Computed values

We ran DFT-r2SCAN on CaBi2SnO6 [R3] and found that its pressure coefficient of the band gap dE_g/dP is -3.2 meV/GPa, its computed band gap volume deformation potential is 0.24 eV, its computed slope of the minimum direct gap vs. ln(V/V0) is 0.31 eV and its modulus of hydrostatic compression is 72.4 GPa.